Simulation summary

Si0.5Ge0.5(100)(2×1)-H with all dimer atoms singly H-terminated, reaction Si-H* + Si2Cl6 → Si-Si(SiCl3)Cl2* + HCl (ligand exchange on a hydrogen-ended surface; SiCl3 = trichlorosilyl), 1.22 nm² cell / ωB97M-V//r2SCAN+rVV10 (remark: not checked against measurements; one random arrangement of the alloy) / surface reaction barrier from the adsorbed reactant, E_act: 2.05 eV / relative energy of the transition state (zero = separated reactants): 1.40 eV / barrier for the back reaction of the adsorbed products: 1.23 eV / overall barrier height, largest energy difference between any state and a later, higher one, counting desorption: 2.05 eV
a shorted capacitor of wurtzite Al0.67Sc0.33N (0001) on Al(111) and under Ru(0001), 8 cation planes thick, ordered alloy with zigzag chains of the rarer cation, fcc Al and hcp Ru strained to fit the film, abrupt single-domain model, polarized toward the top interface, at the interface that the polarization points toward / r2SCAN+rVV10 (remark: not checked against measurements; an electrode reconstructed) / interfacial separation (outermost film cations to first electrode plane): 2.53 Å / rumpling of the electrode's first atomic plane: 0.19 Å / areal Bader charge density of the nearer half of the electrode: -4.39 e/nm² / mean Bader charge on the outermost nitrogen atoms of the film: -2.20 e / height of the film's outermost N atom relative to its last cation plane: -0.44 Å
Al2Se2Te monolayer, α-In2Se3 structure, selenium-aluminum-selenium-aluminum-tellurium from the bottom, relaxed from a polar start, fourfold metal below and sixfold above / HSE06 on r2SCAN+rVV10 geometries (remark: not checked against measurements) / calculated band-gap energy: 0.9 eV
dissociation of adsorbed CH2CHCH into adsorbed CHCHCH and H on Ir(100) / r2SCAN+rVV10//rev-vdW-DF2 (remark: the same calculation in rev-vdW-DF2 missed its lab check) / activation energy from the adsorbed reactant: 0.07 eV
gas-phase silylation Mo(CH2CHCH2)Cp(CO)2 + Si2Cl6 → Mo(SiCl3)Cp(CO)2 + SiCl3CH2CHCH2 / PW6B95-D3(BJ)//ωB97X-D3(BJ) (remark: not checked against measurements; an atom bridges the metal and another atom in the product) / heat of reaction ΔH at 298 K: 6.9 kJ mol⁻¹
Ni2Si (space group Pnma, No. 62), indium on the nickel site, the lowest of the inequivalent sites, rich limits set by the pure elements or spontaneous vacancies, ignoring other compounds / PBEsol on r2SCAN geometries (remark: not checked against measurements) / dissolution energy of In from bulk In (Ni-rich): 3.04 eV / dissolution energy of In from bulk In (Si-rich): 2.11 eV
Si2Cl6 on Si-terminated NbSi2(10-12) with 5.2 Br atoms per nm² preadsorbed, 1.53 nm² cell / r2SCAN+rVV10//rev-vdW-DF2 (remark: the same calculation in rev-vdW-DF2 missed its lab check on clean surfaces; the surface itself rearranges) / adsorption energy E_ads (negative = bound): -0.57 eV / ΔΔE_ads vs. clean surface (positive = weaker binding): -0.03 eV
Ga3AlP4 (space group P-43m, No. 215), rhodium on the gallium site, an ordered alloy / DD-RSH-CAM (remark: less sure for a partly filled d or f shell; a charge may not be stable; a lower state may be missing) / transition level ε(2+/+) measured from the VBM: 0.10 eV / transition level ε(2+/+) measured down from the CBM: 2.28 eV